In2MoO4(TeO3)2 in P21/c, monoclinic, nitrogen-on-oxygen substitution, 4e (0.08, 0.05, 0.33) by r2SCAN+rVV10 with HSE06 band edges => transition level ε(0/+) measured from the VBM 0.07 eV, transition level ε(0/+) measured down from the CBM 3.85 eV, transition level ε(-/0) measured from the VBM 1.50 eV, transition level ε(-/0) measured down from the CBM 2.42 eV
(10-11)-oriented C40 chromium disilicide surface in P6222, hexagonal, top layer half a layer of Si, then Si by r²SCAN => average surface stress (fxx + fyy)/2 (positive in tension) 3.4 N/m
B0.867Ni0.133As in F-43m, cubic, random mixed crystal by r²SCAN => mean first-shell distance R for B–As pairs 2.08 Å, mean first-shell distance R for Ni–As pairs 2.24 Å
AgZnGaTe3 in Cm, monoclinic, strontium-on-silver substitution by r2SCAN+rVV10 with HSE06 band edges => transition level ε(0/+) measured from the VBM 0.96 eV, transition level ε(0/+) measured down from the CBM 0.01 eV
Hf3TiSi4 in Pm, (001) surface, ending in Ti over Si and, on the other side, ending in Hf over Si by r²SCAN => surface energy γ̄ (mean of top and bottom surfaces) 2.44 J m-2, mean direction-averaged surface stress (tensile positive) -0.4 N/m
Ba2Sn3O8 in C2/m, self-trapped electron by r²SCAN (remark: no self-trapped carrier was found) => E_trap 0.00 eV
Sr4Bi3 in I-43d, (310) surface, ending in Sr over Bi by r2SCAN+rVV10 => E_vac − EF 3.3 eV
wurtzite boron phosphide, silicon-on-boron substitution, in the growth environment that most promotes this defect by r2SCAN with HSE06 band edges => formation energy with the Fermi level at midgap 1.66 eV
Nb2B3 in Cmcm, dilute C solute on B's site by r²SCAN (remark: with a chemical potential of -0.56 eV for the replaced atom) => solution energy E_sol (elemental solute reference) 1.54 eV
uranyl chloride in Pnma, orthorhombic, oxygen vacancy defect, Wyckoff position 4c at (0.3, 0.25, 0.94) by HSE06 (remark: further charges may be stable) => transition level ε(0/+) measured from the VBM 1.62 eV, transition level ε(0/+) measured down from the CBM 1.81 eV
BiMgVO5 in P21/c, monoclinic, chromium-on-magnesium substitution by r2SCAN with HSE06 band edges (remark: further charges may be stable) => emission FWHM at room temperature for electron capture in charge state +2 0.62 eV
NbV3O8 in Cm, monoclinic, neutral niobium vacancy defect, μ_Nb at the Nb-rich limit by r2SCAN+U => ΔEf 6.7 eV